DFT-PBEsol gives gallium aluminum phosphide (GaAl₂P₃) in No. 156 a lattice parameter a of 3.862 Å, a c lattice constant of 9.456 Å, a crystallographic density D_x of 2.945 g/cm^3 and an average distance from each atom to its closest neighbor of 2.363 Å.